Calculated properties

1. W2Se3Te (space group P-6m2): M11 calculated widest gap near the Fermi level 4.975 eV, calculated gap between filled and empty levels 4.975 eV